DFT results

Task: estimate the HSE06 result for Mn$_{2}$CoIn (#216) (remark: not the ground state).
Answer: maximum local spin moment 4.085 μB

Q: What does PBEsol give for europium hydride chloride (EuHCl) (#129)?
A: The maximum local spin moment is 6.635 μB.

Q: What does MVS give for α-MnSe (Fm-3m) (remark: not the ground state)?
A: The maximum local spin moment is 4.524 μB.

Task: estimate the WC result for Li$_{2}$MnBr$_{4}$ (#65).
Answer: maximum local spin moment 4.295 μB, MAE per atom (> 0 for easy axis) -0.008 meV atom⁻¹, uniaxial magnetocrystalline anisotropy constant K$_{u}$ (positive for easy axis) -0.057 MJ/m³ and orbital magnetic moment of the most magnetic element 0.015 μB